[RPBE] S diffusion along the Σ13 (431)[-111] symmetric tilt grain boundary in fcc Cu (remark: the same calculation in r2SCAN missed its lab check): [25̄7] diffusion activation energy, migration plus any defect formation = 1.17 eV
[GGA-PBEsol] Pd diffusion along the (10-12)[1-210] symmetric tilt grain boundary in hcp Ru (remark: the same calculation in r2SCAN missed its lab check): [12̄10] diffusion activation energy, migration plus any defect formation = 4.12 eV, [101̄1̄] diffusion activation energy, migration plus any defect formation = 4.48 eV, minimum activation energy over directions, referenced to bulk diffusion = -1.17 eV, minimum Qgb plus segregation energy, relative to lattice diffusion = -1.47 eV
[r²SCAN] W diffusion along the coincidence interface of Mo(110) with Si-terminated 3C-SiC(111), matched at 6:5 surface cells, rotated by 19.5°, SiC strained by 2.3% and 0.2% (remark: this method missed its lab check; an idealized interface; may depend on the cell's width): [1̄11] diffusion activation energy, migration plus any defect formation = 3.38 eV, [11̄2] diffusion activation energy, migration plus any defect formation = 3.60 eV, minimum activation energy over directions, referenced to bulk diffusion = -1.33 eV, minimum Qgb plus segregation energy, relative to lattice diffusion = -1.32 eV
[RPBE] interfacial diffusion of Pt at the Cu(111)/β-Si₃N₄(0001) coincidence interface, matched at 9:1 surface cells, rotated by 0°, Si3N4 strained by -0.3% and -0.3% (remark: the same calculation in r2SCAN missed its lab check; an idealized interface): [1̄01] diffusion activation energy, migration plus any defect formation = 1.84 eV, [12̄1] diffusion activation energy, migration plus any defect formation = 1.84 eV
[r²SCAN] Ar diffusion along the coincidence interface between Rh (111) and the Al-terminated (0001) face of α-Al₂O₃, matched at 3:1 surface cells, rotated by 30°, Al2O3 strained by -2.2% and -2.2% (remark: this method missed its lab check; an idealized interface; the cell's two interfaces act on each other across the thin layer): [1̄01] diffusion activation energy, migration plus any defect formation = 2.37 eV, [12̄1] diffusion activation energy, migration plus any defect formation = 2.37 eV, minimum activation energy over directions, referenced to bulk diffusion = -0.34 eV, minimum Qgb plus segregation energy, relative to lattice diffusion = -3.17 eV
[GGA-PBEsol] Zn migration along the Ti-terminated Rh(111)/TiN(111) coincidence interface, matched at 16:13 surface cells, rotated by 13.9°, TiN strained by -0.4% and -0.4% (remark: the same calculation in r2SCAN missed its lab check; an idealized interface; metastable, as the host can rebuild around the defect): [1̄01] diffusion activation energy, migration plus any defect formation = 3.43 eV, [12̄1] diffusion activation energy, migration plus any defect formation = 3.43 eV, minimum activation energy over directions, referenced to bulk diffusion = -0.39 eV, minimum Qgb plus segregation energy, relative to lattice diffusion = -0.54 eV
[GGA-PBEsol] Mn diffusion along the coincidence interface of Ru(0001) with β-Si3N4(0001), matched at 25:3 surface cells, rotated by 30°, Si3N4 strained by 2.6% and 2.6% (remark: the same calculation in r2SCAN missed its lab check; an idealized interface): [21̄1̄0] diffusion activation energy, migration plus any defect formation = 3.03 eV, [011̄0] diffusion activation energy, migration plus any defect formation = 3.03 eV, minimum activation energy over directions, referenced to bulk diffusion = -2.23 eV, minimum Qgb plus segregation energy, relative to lattice diffusion = -2.58 eV